Computed values

DFT (r2SCAN) run on Sr2Mg2Ga in C2/c finished: Sr 4d partial density of states at the Fermi level per eV per Sr atom = 0.75, Ga 4s partial density of states at the Fermi level per eV per Ga atom = 0.023, Ga 4p partial density of states at the Fermi level per eV per Ga atom = 0.57
r2SCAN+rVV10 run on Cd1 Se6 Tl2 U2 in C2/m finished: Tl 6s partial density of states at the Fermi level per eV per Tl atom = 0.004, Tl 6p partial density of states at the Fermi level per eV per Tl atom = 0.009, Cd 4d partial density of states at the Fermi level per eV per Cd atom = 0.001, U 6d partial density of states at the Fermi level per eV per U atom = 0.065, U 5f partial density of states at the Fermi level per eV per U atom = 0.94, Se 4p partial density of states at the Fermi level per eV per Se atom = 0.043
DFT (r2SCAN) run on Ca1 In2 Sc1 in P4/mmm finished: Ca 3d partial density of states at the Fermi level per eV per Ca atom = 0.29, Sc 3d partial density of states at the Fermi level per eV per Sc atom = 0.95, In 5s partial density of states at the Fermi level per eV per In atom = 0.035, In 5p partial density of states at the Fermi level per eV per In atom = 0.29
DFT (r2SCAN) run on Pd3 Si1 in C2/m finished: Pd 4d partial density of states at the Fermi level per eV per Pd atom = 0.11, Si 3p partial density of states at the Fermi level per eV per Si atom = 0.14
DFT (r2SCAN) run on Ga2 Ir1 in Pnma finished: Ir 5d partial density of states at the Fermi level per eV per Ir atom = 0.27, Ga 4s partial density of states at the Fermi level per eV per Ga atom = 0.024, Ga 4p partial density of states at the Fermi level per eV per Ga atom = 0.11
DFT (r2SCAN) run on Ta5 Ti1 in Cmmm finished: Ti 3d partial density of states at the Fermi level per eV per Ti atom = 1.37, Ta 5d partial density of states at the Fermi level per eV per Ta atom = 1.03
DFT (r2SCAN) run on La2NS in R-3m finished: La 5d partial density of states at the Fermi level per eV per La atom = 0.61, La 4f partial density of states at the Fermi level per eV per La atom = 0.095, N 2p partial density of states at the Fermi level per eV per N atom = 0.056, S 3p partial density of states at the Fermi level per eV per S atom = 0.062
DFT (r2SCAN) run on Bi1 Ga2 Mg5 in I4/mcm finished: Ga 4s partial density of states at the Fermi level per eV per Ga atom = 0.054, Ga 4p partial density of states at the Fermi level per eV per Ga atom = 0.77, Bi 6s partial density of states at the Fermi level per eV per Bi atom = 0.029, Bi 6p partial density of states at the Fermi level per eV per Bi atom = 0.48
DFT (r2SCAN) run on Cu1 Sb2 Y1 in P4/nmm finished: Y 4d partial density of states at the Fermi level per eV per Y atom = 0.25, Cu 3d partial density of states at the Fermi level per eV per Cu atom = 0.10, Sb 5s partial density of states at the Fermi level per eV per Sb atom = 0.029, Sb 5p partial density of states at the Fermi level per eV per Sb atom = 0.37
DFT (r2SCAN) run on CuAu3 in I4/mmm finished: Cu 3d partial density of states at the Fermi level per eV per Cu atom = 0.097, Au 5d partial density of states at the Fermi level per eV per Au atom = 0.080
DFT (r2SCAN) run on Al2 Mg1 Zn1 in Pnma finished: Zn 3d partial density of states at the Fermi level per eV per Zn atom = 0.015, Al 3p partial density of states at the Fermi level per eV per Al atom = 0.31
DFT (r2SCAN) run on B2 Ru5 Zr3 in P4/mbm finished: Zr 4d partial density of states at the Fermi level per eV per Zr atom = 0.43, Ru 4d partial density of states at the Fermi level per eV per Ru atom = 0.53, B 2p partial density of states at the Fermi level per eV per B atom = 0.19
DFT (r2SCAN) run on Al2 Au2 Ce1 in P4/nmm finished: Ce 5d partial density of states at the Fermi level per eV per Ce atom = 0.86, Ce 4f partial density of states at the Fermi level per eV per Ce atom = 0.55, Au 5d partial density of states at the Fermi level per eV per Au atom = 0.097, Al 3p partial density of states at the Fermi level per eV per Al atom = 0.43
DFT (r2SCAN) run on Ni2Sb3As in Pm finished: Ni 3d partial density of states at the Fermi level per eV per Ni atom = 0.41, Sb 5s partial density of states at the Fermi level per eV per Sb atom = 0.062, Sb 5p partial density of states at the Fermi level per eV per Sb atom = 0.30, As 4s partial density of states at the Fermi level per eV per As atom = 0.054, As 4p partial density of states at the Fermi level per eV per As atom = 0.29
DFT (r2SCAN) run on La3Ru4Ga4 in I-43m finished: La 5d partial density of states at the Fermi level per eV per La atom = 0.76, La 4f partial density of states at the Fermi level per eV per La atom = 0.11, Ru 4d partial density of states at the Fermi level per eV per Ru atom = 0.70, Ga 4s partial density of states at the Fermi level per eV per Ga atom = 0.039, Ga 4p partial density of states at the Fermi level per eV per Ga atom = 0.43
DFT (r2SCAN) run on LuPtSi in Pnma finished: Lu 5d partial density of states at the Fermi level per eV per Lu atom = 0.43, Lu 4f partial density of states at the Fermi level per eV per Lu atom = 0.003, Pt 5d partial density of states at the Fermi level per eV per Pt atom = 0.20, Si 3p partial density of states at the Fermi level per eV per Si atom = 0.30